Relaxed structures from a DFT study of an N dangling bond (backed by three Ga) near the interface of Al2O3 on Al0.25Ga0.75N(0001)

They can include metastable forms and reference structures, such as a clean host or a free molecule. Learned potentials proposed many of the starting structures, and made any amorphous part.

A reaction's end (Al71Ga56H4N75O79), relaxed in r2SCAN:
285
Lattice="11.4785 0 0 -0.4415 11.47 0 -0.3357 -0.4538 23.5157" pbc="T T T"
N 3.511 0.907 0.022
N 5.6 3.199 0.042
N 0.383 1.763 0.086
N 2.571 4.02 0.114
N 10.976 4.815 0.051
N 7.866 5.512 0.069
N 0.816 10.128 0.063
N 8.74 2.416 0.161
N 4.73 6.313 0.221
N 6.938 8.61 0.183
N 6.549 0.182 0.317
N 1.75 7.113 0.276
N 10.062 7.864 0.313
N 3.959 9.348 0.251
N 9.132 10.945 0.329
Ga 11.434 0.01 0.734
Al 5.186 1.476 0.737
Ga 2.129 2.185 0.706
Ga 10.542 2.99 0.717
Ga 7.384 3.734 0.7
Ga 4.341 4.484 0.785
Ga 1.234 5.275 0.779
Ga 9.61 6.008 0.789
Ga 6.564 6.782 0.789
Ga 2.575 10.648 0.766
Al 8.302 0.738 0.882
Al 3.498 7.596 0.853
Ga 0.366 8.394 0.85
Ga 8.695 9.118 0.895
Al 5.679 9.854 0.857
N 5.184 1.412 2.676
N 2.173 2.192 2.706
N 10.52 2.999 2.701
N 7.406 3.745 2.692
N 4.33 4.51 2.735
N 1.25 5.323 2.739
N 9.627 6.032 2.749
N 6.536 6.817 2.74
N 3.408 7.579 2.737
N 5.67 9.909 2.744
N 2.565 10.689 2.723
N 10.96 11.4 2.723
N 8.249 0.701 2.76
N 0.404 8.329 2.79
N 8.736 9.108 2.812
Al 6.515 0.2 3.339
Al 3.451 0.955 3.335
Ga 0.374 1.722 3.328
Ga 8.752 2.495 3.346
Ga 5.65 3.21 3.325
Ga 2.555 3.992 3.335
Ga 3.877 9.384 3.349
Ga 10.961 4.762 3.369
Ga 7.849 5.521 3.353
Ga 4.764 6.303 3.354
Al 1.689 7.063 3.367
Ga 10.08 7.824 3.372
Ga 6.965 8.6 3.402
Ga 0.808 10.147 3.379
Ga 9.187 10.914 3.373
N 6.527 0.191 5.242
N 3.414 0.91 5.256
N 0.319 1.738 5.305
N 8.79 2.49 5.312
N 5.651 3.227 5.284
N 2.55 3.994 5.295
N 10.936 4.722 5.337
N 7.82 5.559 5.31
N 4.803 6.329 5.312
N 1.671 7.05 5.269
N 10.042 7.852 5.328
N 3.847 9.401 5.302
N 0.832 10.143 5.335
N 9.181 10.852 5.337
N 6.996 8.576 5.356
Ga -0.082 -0.065 5.948
Ga 8.294 0.692 5.917
Ga 5.182 1.441 5.902
Ga 2.102 2.205 5.933
Al 10.513 2.971 5.936
Ga 7.423 3.746 5.912
Ga 4.325 4.52 5.886
Ga 1.228 5.269 5.944
Ga 9.615 6.04 5.914
Al 6.538 6.819 5.906
Ga 3.435 7.594 5.912
Ga 0.354 8.344 5.926
Al 8.743 9.101 5.922
Ga 5.639 9.881 5.914
Al 2.556 10.646 5.92
N 4.274 4.505 7.831
N 6.537 6.816 7.797
N 8.758 9.107 7.822
N 2.571 10.615 7.826
N -0.054 -0.042 7.915
N 8.289 0.714 7.883
N 5.164 1.454 7.857
N 2.062 2.237 7.92
N 10.502 2.914 7.854
N 7.441 3.709 7.869
N 1.256 5.236 7.926
N 9.622 6.022 7.861
N 3.437 7.633 7.87
N 0.352 8.327 7.882
N 5.588 9.884 7.867
Ga 5.631 3.245 8.437
Ga 4.761 6.307 8.412
Ga 6.968 8.626 8.436
Ga 6.506 0.201 8.501
Ga 3.398 0.931 8.506
Al 0.334 1.698 8.532
Al 8.752 2.458 8.454
Al 2.576 3.978 8.472
Ga 10.911 4.728 8.497
Ga 7.845 5.531 8.461
Ga 1.681 7.063 8.501
Ga 10.062 7.803 8.5
Al 3.858 9.387 8.473
Ga 0.811 10.106 8.532
Ga 9.199 10.893 8.493
N 8.773 2.474 10.342
N 4.766 6.282 10.336
N 5.599 3.277 10.379
N 2.651 3.985 10.387
N 7.812 5.539 10.413
N 6.94 8.698 10.375
N 3.853 9.42 10.377
N 9.214 10.886 10.444
N 6.459 0.209 10.472
N 3.366 0.894 10.483
N 0.3 1.686 10.487
N 10.876 4.701 10.476
N 1.691 7.036 10.48
N 10.062 7.764 10.452
N 0.851 10.053 10.507
Ga 7.401 3.72 10.914
Ga 1.235 5.206 10.881
Ga 5.12 1.52 11.031
Al 10.455 2.934 11.034
Al 4.377 4.566 10.987
Ga 6.503 6.865 10.951
Ga 3.492 7.599 10.975
Ga 8.747 9.109 10.998
Al 5.599 9.906 10.987
Ga 8.281 0.691 11.053
Ga 2.081 2.234 11.057
Ga 0.339 8.263 11.139
Al 2.551 10.609 11.12
Ga -0.063 -0.178 11.18
Ga 9.539 6.012 11.165
H 8.331 0.709 12.587
O 1.175 4.996 12.717
O 6.59 7.32 12.725
O 5.348 9.877 12.733
O 7.318 3.362 12.751
O 4.712 4.756 12.759
O 3.852 7.464 12.786
O 9.055 8.952 12.826
O 4.713 2.031 12.854
O 10.398 2.972 12.863
O 2.593 10.803 12.931
O 1.854 2.42 12.982
O 8.996 6.098 13
O 0.228 7.881 13.05
O -0.256 10.726 12.993
Al 5.671 3.389 13.627
Al 0.506 3.565 13.65
Al 8.148 7.631 13.555
Al 8.747 2.83 13.729
Al 5.317 8.255 13.698
Al 3.957 6.018 13.812
Al 0.829 6.376 13.776
Al 4.178 10.689 13.82
Al 10.559 9.185 13.944
Al 3.296 2.167 13.992
Al 1.119 11.168 14.197
O 8.64 1.261 14.61
O -0.376 5.349 14.576
O 2.38 6.167 14.681
O 5.476 0.398 14.814
Al 9.314 5.683 14.784
O 6.952 8.528 14.763
O 4.114 3.53 14.87
O 5.083 6.746 14.924
O 4.232 9.274 14.866
O 9.009 3.926 15.041
O 9.585 7.581 14.994
O 3.016 0.742 15.056
O 0.386 0.795 15.058
O 6.652 2.902 15.09
O 0.732 9.66 15.133
O 9.452 10.169 15.125
Al 10.113 0.424 15.243
Al 6.991 1.073 15.42
O 0.846 3.351 15.385
O 7.504 5.829 15.508
Al 7.986 9.508 15.856
Al 6.491 7.204 16.016
Al 7.476 4.128 16.171
Al -0.145 4.74 16.296
Al 4.445 0.763 16.369
O 7.211 10.977 16.382
Al 0.479 1.932 16.514
Al 2.322 6.341 16.452
Al 4.317 3.854 16.611
Al 4.008 9.014 16.558
O 10.246 1.261 16.765
O 9.727 5.643 16.787
O 2.48 8.096 16.754
Al 0.964 9.121 16.779
O 0.708 6.114 16.912
Al 9.634 7.425 16.927
O 6.1 1.327 17.029
O 7.974 8.131 16.996
O 3.767 2.277 17.219
O 5.907 4.428 17.23
O 5.289 7.931 17.223
O 3.23 5.1 17.331
O 10.782 8.751 17.315
O 3.926 10.65 17.287
O -0.294 3.408 17.488
O 8.444 3.687 17.672
Al 7.103 0.251 17.904
Al 9.52 2.342 17.936
O 1.299 1.471 18.126
O 1.533 9.855 18.351
O 8.425 1.059 18.626
Al 9.114 5.186 18.575
O 9.752 6.947 18.852
Al 3.418 2.289 18.964
Al 5.056 7.587 18.953
Al 10.311 9.263 18.975
Al 1.508 -0.034 19.124
Al 0.354 3.12 19.141
Al 5.923 4.571 19.052
O 5.877 10.671 19.079
O 3.718 8.733 19.248
O 8.681 9.991 19.173
Al 4.06 10.566 19.207
O -0.646 10.955 19.206
Al 2.926 5.242 19.267
O 4.653 5.917 19.314
O 3.379 0.537 19.411
O 2.127 3.583 19.354
O 1.71 6.573 19.362
O 10.456 2.059 19.467
Al 1.925 8.387 19.52
Al 9.79 0.374 19.558
O 4.87 3.21 19.571
O 10.803 4.698 19.613
O 7.555 5.111 19.588
Al -0.143 6.527 19.679
Al 7.109 9.591 19.717
O 6.493 7.999 19.803
O 0.105 8.403 19.911
O 1.603 -0.329 21.006
O 6.73 1.971 21.232
O 3.032 5.058 21.202
O 3.969 10.537 21.171
O 9.245 0.51 21.267
O 2.032 8.608 21.337
O 3.461 2.186 21.385
O 0.534 3.165 21.398
O 10.837 6.281 21.44
Al 5.289 2.864 21.492
O 8.923 3.758 21.46
O 5.802 4.7 21.451
Al 7.6 5.058 21.538
O 7.251 9.669 21.483
Al 3.185 0.366 21.597
Al 10.58 4.45 21.618
O 8.037 6.853 21.598
O 4.816 7.571 21.59
O 10.039 9.21 21.601
Al 0.475 9.559 21.656
Al 8.345 2.026 21.789
Al 2.323 3.528 21.767
Al 6.634 7.995 21.761
Al 4.473 5.829 21.878
Al 3.66 8.93 21.905
H 0.289 2.382 22.01
Al 9.654 7.465 22.004
Al 8.755 10.401 22.037
H 6.246 -0.281 22.807
H 1.381 6.691 22.771

A reaction's end (Al71Ga56H4N75O79), relaxed in r2SCAN:
285
Lattice="11.4785 0 0 -0.4415 11.47 0 -0.3357 -0.4538 23.5157" pbc="T T T"
N 3.485 0.884 0.013
N 5.571 3.176 0.036
N 8.716 2.396 0.147
N 2.523 3.997 0.119
N 10.942 4.793 0.11
N 7.837 5.493 0.063
N 0.795 10.089 0.058
N 0.349 1.68 0.193
N 4.705 6.288 0.201
N 6.914 8.591 0.182
N 6.529 0.162 0.313
N 1.729 7.079 0.274
N 10.034 7.842 0.324
N 3.941 9.326 0.252
N 9.107 10.919 0.326
Al 5.168 1.456 0.724
Ga 2.174 2.176 0.72
Ga 10.468 3.004 0.745
Ga 7.342 3.717 0.684
Ga 4.316 4.462 0.764
Ga 1.213 5.252 0.801
Ga 9.564 5.997 0.807
Ga 6.533 6.761 0.777
Al 3.479 7.571 0.842
Ga 0.348 8.35 0.848
Ga 2.558 10.621 0.756
Ga 10.95 11.337 0.802
Al 8.276 0.717 0.877
Ga 8.66 9.09 0.897
Al 5.658 9.834 0.857
N 5.163 1.39 2.669
N 2.145 2.166 2.696
N 10.507 2.967 2.7
N 7.389 3.723 2.684
N 4.307 4.487 2.724
N 6.514 6.796 2.733
N 3.389 7.556 2.73
N 5.652 9.89 2.744
N 2.543 10.666 2.718
N 10.94 11.369 2.746
N 8.231 0.68 2.756
N 1.231 5.301 2.755
N 9.604 6.011 2.761
N 0.386 8.304 2.79
N 8.716 9.088 2.813
Al 6.494 0.181 3.337
Al 3.435 0.929 3.332
Ga 0.357 1.696 3.35
Ga 5.63 3.19 3.316
Ga 2.539 3.973 3.339
Ga 4.744 6.28 3.349
Ga 3.861 9.361 3.344
Ga 8.726 2.473 3.35
Ga 10.941 4.743 3.376
Ga 7.823 5.499 3.354
Al 1.674 7.042 3.372
Ga 10.061 7.804 3.378
Ga 6.943 8.577 3.402
Ga 0.8 10.113 3.393
Ga 9.155 10.889 3.389
N 6.514 0.175 5.238
N 3.399 0.893 5.25
N 0.306 1.719 5.309
N 8.778 2.473 5.31
N 5.639 3.211 5.276
N 2.537 3.973 5.293
N 10.921 4.702 5.337
N 7.805 5.541 5.309
N 4.789 6.311 5.307
N 1.659 7.032 5.27
N 10.028 7.835 5.33
N 3.833 9.384 5.296
N 0.82 10.123 5.34
N 9.166 10.835 5.342
N 6.983 8.558 5.354
Ga 8.279 0.677 5.922
Ga 5.17 1.426 5.898
Ga 2.092 2.188 5.941
Al 10.499 2.954 5.944
Ga 7.41 3.729 5.913
Ga 4.314 4.503 5.886
Ga 1.217 5.251 5.946
Ga 9.6 6.022 5.916
Al 6.524 6.802 5.906
Ga 3.423 7.578 5.912
Ga 0.341 8.323 5.933
Al 8.729 9.082 5.927
Ga 5.627 9.865 5.911
Al 2.545 10.629 5.921
Ga 11.383 -0.085 5.957
N 5.157 1.442 7.85
N 4.267 4.492 7.828
N 6.53 6.804 7.794
N 8.75 9.094 7.823
N 2.564 10.604 7.822
N -0.061 -0.054 7.916
N 8.282 0.703 7.882
N 2.055 2.224 7.92
N 10.495 2.901 7.856
N 7.436 3.696 7.868
N 1.248 5.222 7.923
N 9.615 6.009 7.86
N 3.429 7.62 7.865
N 0.344 8.312 7.883
N 5.581 9.872 7.86
Ga 5.625 3.233 8.436
Ga 4.755 6.296 8.41
Ga 6.959 8.614 8.437
Ga 6.499 0.189 8.499
Ga 3.393 0.919 8.508
Al 0.328 1.685 8.539
Al 8.746 2.445 8.461
Al 2.57 3.966 8.475
Ga 10.904 4.716 8.502
Ga 7.837 5.52 8.464
Ga 1.676 7.05 8.503
Ga 10.054 7.79 8.503
Al 3.853 9.375 8.468
Ga 0.805 10.092 8.533
Ga 9.191 10.881 8.497
N 8.775 2.462 10.346
N 4.765 6.276 10.33
N 5.602 3.268 10.374
N 2.652 3.977 10.387
N 7.81 5.533 10.414
N 6.936 8.694 10.372
N 3.853 9.412 10.366
N 9.212 10.88 10.444
N 6.458 0.202 10.462
N 3.365 0.887 10.479
N 0.301 1.679 10.49
N 10.874 4.693 10.475
N 1.691 7.027 10.478
N 10.059 7.756 10.451
N 0.848 10.043 10.5
Ga 7.404 3.711 10.915
Ga 1.233 5.197 10.886
Ga 5.122 1.511 11.027
Al 10.457 2.927 11.043
Al 4.381 4.56 10.982
Ga 6.501 6.861 10.956
Ga 3.493 7.595 10.972
Ga 8.745 9.104 10.998
Al 5.593 9.904 10.987
Ga 8.277 0.68 11.063
Ga 2.082 2.227 11.063
Ga 0.337 8.254 11.141
Al 2.551 10.597 11.111
Ga -0.063 -0.187 11.182
Ga 9.538 6.005 11.171
H 8.307 0.684 12.597
O 7.338 3.363 12.75
O 4.742 4.762 12.743
O 1.165 4.99 12.717
O 6.598 7.334 12.723
O 5.339 9.899 12.728
O 4.734 2.023 12.848
O 3.871 7.473 12.776
O 9.066 8.956 12.821
O 10.407 2.973 12.869
O 2.592 10.782 12.908
O 1.87 2.423 12.985
O 9.004 6.102 13.004
O 0.233 7.874 13.045
O -0.246 10.724 12.987
Al 5.692 3.388 13.623
Al 8.157 7.64 13.554
Al 8.762 2.846 13.746
Al 0.514 3.563 13.667
Al 5.322 8.283 13.694
Al 3.987 6.025 13.8
Al 0.836 6.372 13.781
Al 4.17 10.727 13.829
Al 10.573 9.189 13.945
Al 3.317 2.169 13.984
Al 1.141 11.156 14.184
O 8.688 1.277 14.621
O -0.363 5.347 14.594
O 2.404 6.168 14.653
O 5.544 0.395 14.815
O 4.141 3.547 14.837
Al 9.335 5.697 14.793
O 6.965 8.554 14.753
O 5.101 6.766 14.916
O 4.243 9.298 14.863
O 3.094 0.695 14.997
O 9.602 7.595 14.984
O 0.437 0.802 15.055
O 6.682 2.91 15.085
O 9.028 3.945 15.053
O 0.751 9.65 15.12
O 9.474 10.189 15.116
Al 10.165 0.442 15.257
Al 7.043 1.084 15.435
O 0.863 3.352 15.4
O 7.524 5.845 15.519
Al 8.001 9.54 15.843
Al 6.509 7.227 16.009
Al 7.497 4.134 16.18
Al -0.115 4.739 16.329
Al 4.508 0.755 16.352
Al 2.353 6.352 16.422
O 7.265 11.008 16.41
Al 0.553 1.926 16.55
Al 4.347 3.868 16.581
Al 4.029 9.028 16.555
O 2.513 8.101 16.733
O 10.308 1.277 16.78
O 9.746 5.689 16.816
Al 0.99 9.117 16.772
O 0.736 6.143 16.878
Al 9.649 7.471 16.904
O 6.147 1.339 17.037
O 7.986 8.165 16.979
O 3.813 2.271 17.126
O 5.928 4.424 17.225
O 5.309 7.944 17.219
O 3.265 5.117 17.289
O 10.806 8.779 17.296
O 3.949 10.661 17.294
O -0.209 3.408 17.548
O 8.485 3.7 17.666
Al 7.157 0.289 17.934
Al 9.607 2.382 17.95
O 1.51 1.321 17.989
O 1.567 9.808 18.362
Al 9.074 5.247 18.554
O 8.481 1.108 18.652
Al 3.263 2.234 18.807
O 9.722 7.119 18.861
Al 5.062 7.579 18.941
Al 5.885 4.544 19.048
Al 10.27 9.205 18.972
Al 1.515 -0.084 19.099
O 5.894 10.705 19.089
O 2.099 3.59 19.206
Al 2.919 5.22 19.241
O 8.674 10.018 19.203
Al 4.078 10.569 19.213
O -0.638 10.92 19.179
Al 0.272 3.362 19.333
O 4.643 5.917 19.303
O 3.738 8.729 19.26
O 1.681 6.561 19.357
O 3.395 0.527 19.468
O 10.553 2.059 19.48
O 4.783 3.188 19.525
O 10.637 4.841 19.493
Al 1.941 8.365 19.523
Al 9.841 0.389 19.562
O 7.522 5.123 19.57
Al -0.186 6.573 19.69
Al 7.101 9.6 19.719
O 6.491 8.006 19.803
O 0.114 8.429 19.95
O 1.575 -0.345 21.017
O 6.702 1.986 21.215
O 0.537 3.523 21.216
O 3.033 5.036 21.172
O 3.977 10.528 21.19
O 9.284 0.522 21.288
O 2.041 8.585 21.344
O 3.395 2.202 21.426
Al 5.216 2.847 21.413
O 5.783 4.673 21.418
Al 3.175 0.375 21.547
O 8.923 3.762 21.467
Al 7.58 5.042 21.509
O 10.811 6.285 21.456
O 7.223 9.673 21.492
O 8.01 6.838 21.602
O 4.813 7.554 21.594
O 10.01 9.193 21.616
Al 0.465 9.515 21.624
Al 10.582 4.461 21.708
Al 8.322 2.032 21.765
Al 2.229 3.552 21.752
Al 4.458 5.808 21.848
Al 6.615 7.988 21.752
Al 3.663 8.919 21.902
Al 9.62 7.455 22.012
Al 8.736 10.39 22.024
H 0.008 1.204 22.687
H 6.222 -0.31 22.802
H 1.357 6.646 22.769
